Computed values

We ran DFT-r2SCAN on rhombohedral CaCN₂ (112̄0) (space group R3̄m) (terminated by CaCN₂ over CaCN₂, from the bulk band edges) and found that its EA is 0.75 eV.